Simulation summary

* methylated a-SiO2 representing SiOCH, with surface densities of 2.8 nm⁻² for Si-CH3 and 1.4 nm⁻² for OH, reaction EtSH → SEt* + H* (by S-H scission, opening one of the surface's Si-O bonds; EtSH = ethanethiol), 1.45 nm² periodic slab, gas held at 10 Pa: transition-state theory on r2SCAN+rVV10 (remark: this method missed its lab check on sticking probabilities; one patch of a glass that a learned potential made; the slab may have a lower form) Ea(from adsorbed state, 250 °C) in the Arrhenius rate law 1.43 eV, log10 of the frequency factor for reaction of the adsorbed molecule in s⁻¹ at 250 °C 11.1, base-10 logarithm of the unimolecular rate constant from the adsorbed state in s⁻¹ at 250 °C -2.7, log10 of the back-reaction rate constant in s⁻¹ at 250 °C 2.3, log10 of the site-normalized forward reaction rate in s⁻¹ at 250 °C, treating the reaction as irreversible -9.3
* amorphous Si3N4 with 4.3 NH2 and 4.3 NH per 100 Å² of surface, reaction NH2* + PhSH → SPh* + NH3 (PhSH = benzenethiol), 1.16 nm² periodic slab, gas held at 10 Pa: transition-state theory on r2SCAN+rVV10 (remark: this method missed its lab check on sticking probabilities; a lower path may exist; its edge-sharing tetrahedra may be unusually reactive; one patch of a glass that a learned potential made; the slab has a lower form) Ea(from adsorbed state, 250 °C) in the Arrhenius rate law 1.06 eV, log10 of the frequency factor for reaction of the adsorbed molecule in s⁻¹ at 250 °C 12.1, base-10 logarithm of the unimolecular rate constant from the adsorbed state in s⁻¹ at 250 °C 1.8, log10 of the back-reaction rate constant in s⁻¹ at 250 °C 6.2, log10 of the reaction probability at 250 °C -8.5
* pristine Ru(0001), reaction [C6H5N]H* + Hf(OtBu)4 → [C6H5N]Hf(OtBu)3* + tBuOH (Hf(OtBu)4 = tetrakis(tert-butoxo)hafnium) at a full inhibitor layer of aniline (bound by aniline → C6H6N* + ½ H2; 1.9 per nm²), 1.57 nm² periodic slab, gas held at 10 Pa: transition-state theory on optB88-vdW//r2SCAN+rVV10 (remark: not checked against measurements; with estimated vibrations) Ea(from adsorbed state, 250 °C) in the Arrhenius rate law 0.68 eV, base-10 logarithm of the unimolecular rate constant from the adsorbed state in s⁻¹ at 250 °C 6.6, log10 of the back-reaction rate constant in s⁻¹ at 250 °C 8.1, EA (Arrhenius) for volatile product desorption at 250 °C 0.92 eV, 250 °C desorption rate constant of the gaseous product, as log10(k/s⁻¹) 5.5, log10 of the reaction probability at 250 °C -3.4
* amorphous Al2O3 with 7.2 OH per nm², reaction O-H* + SiMe3(NMe2) → O-SiMe3* + HNMe2 (SiMe3(NMe2) = (dimethylamino)trimethylsilane), 1.11 nm² cell, gas at 10 Pa: transition-state theory on HSE06-D3(BJ)//r2SCAN+rVV10 (remark: r2SCAN+rVV10 missed its lab check on sticking probabilities; a higher saddle may lie on the way; one patch of a glass that a learned potential made; the saddle may be that of another motion; the slab has a lower form) Ea(from adsorbed state, 250 °C) in the Arrhenius rate law 0.80 eV, base-10 logarithm of the unimolecular rate constant from the adsorbed state in s⁻¹ at 250 °C 5.5, log10 of the back-reaction rate constant in s⁻¹ at 250 °C 12.6, log10 of the reaction probability at 250 °C -5.0
* amorphous HfO2 surface with an OH density of 6.7 nm⁻², reaction C5H13O3Si* + H2 → C5H14O3Si + H* at a full inhibitor layer of trimethoxy(propyl)silane (bound by Si(nPr)(OMe)3 + H* → SiC5H13O2* + CH4O; 2.5 per nm²), 1.19 nm² periodic slab, gas held at 10 Pa: transition-state theory on HSE06-D3(BJ)//r2SCAN+rVV10 (remark: r2SCAN+rVV10 missed its lab check on layers' densities and losses; a higher saddle may lie on the way; an approximate top, which may be no true saddle; an unconfirmed saddle; one patch of a glass that a learned potential made; the reference surface relaxed to a lower form; the saddle may be that of another motion; with estimated vibrations) Ea(from adsorbed state, 250 °C) in the Arrhenius rate law 1.61 eV, base-10 logarithm of the unimolecular rate constant from the adsorbed state in s⁻¹ at 250 °C -5.9, log10 of the back-reaction rate constant in s⁻¹ at 250 °C 12.5, log10 of the reaction probability at 250 °C -19.0
* pristine Mo(110), reaction iPrOH → OiPr* + H* (by O-H scission; iPrOH = isopropanol), 1.12 nm² periodic slab, gas held at 10 Pa: transition-state theory on rev-vdW-DF2//r2SCAN+rVV10 (remark: this method missed its lab check on sticking probabilities) Ea(from adsorbed state, 250 °C) in the Arrhenius rate law 0.12 eV, base-10 logarithm of the unimolecular rate constant from the adsorbed state in s⁻¹ at 250 °C 11.8, log10 of the back-reaction rate constant in s⁻¹ at 250 °C -3.6, log10 of the reaction probability at 250 °C 0.0
* bare W(110), reaction MoOF4 → MoF4* + O* at a full inhibitor layer of butanethiol (bound by BuSH → C4H9* + S* + ½ H2; 2.7 per nm²), 1.48 nm² cell, gas at 10 Pa: transition-state theory on optB88-vdW//r2SCAN+rVV10 (remark: not checked against measurements; an unconfirmed saddle; the inhibitors move aside, over an unknown barrier; with estimated vibrations) Ea(from adsorbed state, 400 °C) in the Arrhenius rate law 0.73 eV, base-10 logarithm of the unimolecular rate constant from the adsorbed state in s⁻¹ at 400 °C 7.8, log10 of the back-reaction rate constant in s⁻¹ at 400 °C 9.9, log10 of the site-normalized forward reaction rate in s⁻¹ at 400 °C, treating the reaction as irreversible 4.2
* amorphous WO3 with 4.1 OH per nm² (a model of tungsten's native oxide), reaction Mo(C6H6)2 → Mo(C6H6)* + C6H6, 1.46 nm² cell, gas at 10 Pa: transition-state theory on optB88-vdW//r2SCAN+rVV10 (remark: r2SCAN+rVV10 missed its lab check on sticking probabilities; a lower path may exist; an electron probably moves on adsorption; an upper limit; from a constrained structure, not a true saddle; may be too low, as electrons probably enter the slab's coarsely sampled conduction band; one patch of a glass that a learned potential made; the adsorbed molecule is an ion; with estimated vibrations) Ea(from adsorbed state, 250 °C) in the Arrhenius rate law 0.99 eV, base-10 logarithm of the unimolecular rate constant from the adsorbed state in s⁻¹ at 250 °C 2.8
* amorphous TiO2 surface with an OH density of 4.1 nm⁻², reaction O-H* + TiCl4 → O-TiCl3* + HCl at a full inhibitor layer of butanethiol (bound by BuSH + OH* → C4H9S* + H2O; 2.7 per nm²), less one molecule per cell,, 1.46 nm² periodic slab, gas held at 10 Pa: transition-state theory on r2SCAN+rVV10 (remark: not checked against measurements; a higher saddle may lie on the way; an unconfirmed saddle; one patch of a glass that a learned potential made; with estimated vibrations) Ea(from adsorbed state, 250 °C) in the Arrhenius rate law 0.90 eV, log10 of the frequency factor for reaction of the adsorbed molecule in s⁻¹ at 250 °C 13.1, base-10 logarithm of the unimolecular rate constant from the adsorbed state in s⁻¹ at 250 °C 4.4, log10 of the reaction probability at 250 °C 0.0
* H/O/TiN(111) with a full O layer on the next-layer N sites and an H:O ratio of 1:3, H sitting on O, reaction Mo(CO)6 → Mo(CO)5* + CO, 0.93 nm² periodic slab, gas held at 10 Pa: transition-state theory on r2SCAN+rVV10 (remark: this method missed its lab check on sticking probabilities; the saddle may be that of another motion) Ea(from adsorbed state, 250 °C) in the Arrhenius rate law 1.31 eV, log10 of the frequency factor for reaction of the adsorbed molecule in s⁻¹ at 250 °C 13.2, base-10 logarithm of the unimolecular rate constant from the adsorbed state in s⁻¹ at 250 °C 0.6, log10 of the back-reaction rate constant in s⁻¹ at 250 °C 4.4, log10 of the reaction probability at 250 °C -12.3
* pristine Cu(111), reaction [C4H9S]* + Ru(tmm)(CO)3 → [C4H9S]Ru(tmm)(CO)2* + CO (Ru(tmm)(CO)3 = tricarbonyl(trimethylenemethane)ruthenium) at a full inhibitor layer of butanethiol (bound by BuSH → C4H9S* + ½ H2; 6.1 per nm²), less one molecule per cell,, 1.48 nm² periodic slab, gas held at 10 Pa: transition-state theory on optB88-vdW//r2SCAN+rVV10 (remark: not checked against measurements; a higher saddle may lie on the way; from a constrained structure, not a true saddle; with estimated vibrations) Ea(from adsorbed state, 250 °C) in the Arrhenius rate law 2.86 eV, base-10 logarithm of the unimolecular rate constant from the adsorbed state in s⁻¹ at 250 °C -14.5, log10 of the back-reaction rate constant in s⁻¹ at 250 °C 4.5, log10 of the reaction probability at 250 °C -25.8
* amorphous Ta2O5 surface with an OH density of 4.7 nm⁻², reaction O-H* + Ru(tmm)(CO)3 → O-Ru(CO)3(tmm·H)* (Ru(tmm)(CO)3 = tricarbonyl(trimethylenemethane)ruthenium) at a full inhibitor layer of bis(dimethylamino)dimethylsilane (bound by SiMe2(NMe2)2 + H* → SiC4H12N* + C2H7N; 3.1 per nm²), less one molecule per cell,, 1.27 nm² periodic slab, gas held at 10 Pa: transition-state theory on ωB97M-V//r2SCAN+rVV10 (remark: not checked against measurements; from a constrained structure, not a true saddle; one patch of a glass that a learned potential made; the slab has a lower form; with estimated vibrations) Ea(from adsorbed state, 250 °C) in the Arrhenius rate law 1.16 eV, base-10 logarithm of the unimolecular rate constant from the adsorbed state in s⁻¹ at 250 °C 1.8, log10 of the back-reaction rate constant in s⁻¹ at 250 °C 2.0, log10 of the site-normalized forward reaction rate in s⁻¹ at 250 °C, treating the reaction as irreversible -7.3